First-principles data

Y2PtNiC in P4/mmm, neutral C vacancy, 30-atom cell, from the pure elements
functional: DFT-PBEsol
defect formation energy: 0.8 eV

monoclinic Ge$_{5}$Si$_{2}$C in No. 6, neutral F interstitial ($\mathrm{F_{i}}$), 32-site supercell, all Δμ = 0 relative to the elemental phases
functional: hybrid DFT (HSE06)
remark: doubtful: it includes the strain energy of another functional's geometry
defect formation energy: -1.5 eV

monoclinic SnGe$_{3}$ in No. 12, neutral vacancy on the Ge sublattice ($\mathrm{V_{Ge}}$) (site 3 of 6), 32-site supercell, μ_Sn at the Sn-rich limit
functional: PET-OMat-S (machine-learned potential)
defect formation energy: 2.2 eV

tetragonal K$_{3}$SiF$_{7}$ in No. 127, neutral vacancy on the F sublattice ($\mathrm{V_{F}}$) (3-fold site), 44-site supercell, all Δμ = 0 relative to the elemental phases
functional: DFT (r2SCAN)
defect formation energy: 6.6 eV

orthorhombic Au$_{12}$In$_{3}$Bi in No. 38, neutral vacancy on the Au sublattice ($\mathrm{V_{Au}}$) (site 4 of 7), 32-site supercell, all Δμ = 0 relative to the elemental phases
functional: DFT-PBEsol
defect formation energy: 0.3 eV

orthorhombic MgHg$_{3}$Se$_{2}$Te$_{2}$ in No. 25, neutral Te on the Hg site ($\mathrm{Te_{Hg}}$) (next to 4 Se), 32-site supercell, all Δμ = 0 relative to the elemental phases
functional: DFT (r2SCAN)
defect formation energy: 1.5 eV

tetragonal Y$_{2}$NiAl$_{8}$ in No. 123, neutral Ni on the Al site ($\mathrm{Ni_{Al}}$) (site 3 of 3), 33-site supercell, all Δμ = 0 relative to the elemental phases
functional: BEEF-vdW
remark: doubtful: it includes the strain energy of another functional's geometry
defect formation energy: 0.2 eV

Nb4GaC2P in P-6m2, neutral Nb interstitial, 32-atom cell, from the pure elements
functional: r2SCAN+rVV10+SOC
remark: doubtful: it includes the strain energy of another functional's geometry
defect formation energy: 1.3 eV

rhombohedral Hf$_{4}$VC$_{5}$ in No. 166, neutral vacancy on the C sublattice ($\mathrm{v_{C}}$) (site 1 of 3), 30-site supercell, all Δμ = 0 relative to the elemental phases
functional: vdW-DF2
remark: doubtful: it includes the strain energy of another functional's geometry
defect formation energy: 1.2 eV

monoclinic AgInSeO$_{5}$ in No. 15, neutral vacancy on the O sublattice ($\mathrm{V_{O}}$) (3-fold site), 32-site supercell, all Δμ = 0 relative to the elemental phases
functional: hybrid DFT (HSE06)
remark: doubtful: it includes the strain energy of another functional's geometry
defect formation energy: 2.7 eV

Hf5IrNi2 in Fmmm, neutral Hf vacancy (15-fold site), 32-atom cell, from the pure elements
functional: DFT-PBEsol
defect formation energy: 2.9 eV

tetragonal SrCaCr$_{2}$O$_{8}$ in No. 119, neutral vacancy on the Cr sublattice ($\mathrm{V_{Cr}}$) (site 1 of 2), 36-site supercell, all Δμ = 0 relative to the elemental phases
functional: DFT (r2SCAN)
defect formation energy: 15.5 eV

triclinic In$_{3}$AlAs$_{2}$Sb$_{2}$ in No. 1, neutral vacancy on the Sb sublattice ($\mathrm{V_{Sb}}$) (next to 1 Al and 3 In), 32-site supercell, all Δμ = 0 relative to the elemental phases
functional: PBEsol+D3
remark: doubtful: it includes the strain energy of another functional's geometry
defect formation energy: 2.5 eV

Cr1 Ir6 Ti1 in #123, neutral V(Ti) center, 32-atom cell, from the pure elements
functional: PET-OMat-S (machine-learned potential)
defect formation energy: 4.6 eV

monoclinic Hf$_{2}$ZrNbS$_{8}$ in No. 6, neutral vacancy on the S sublattice ($\mathrm{V_{S}}$) (site 1 of 8), 24-site supercell, all Δμ = 0 relative to the elemental phases
functional: r2SCAN+D3(BJ)
defect formation energy: 3.6 eV

rhombohedral La$_{8}$Bi$_{4}$SbTe$_{3}$ in No. 166, neutral vacancy on the La sublattice ($\mathrm{V_{La}}$) (next to 3 Bi and 3 Te), 32-site supercell, all Δμ = 0 relative to the elemental phases
functional: DFT (r2SCAN)
remark: doubtful
defect formation energy: 2.7 eV